At the LAK level, AgInSeTe (space group R3m) (+1.2% biaxial strain in the (0001) plane) shows a D(E) averaged from about 0.2 eV below to about 0.2 eV above E_F of 0.236 states/eV per atom.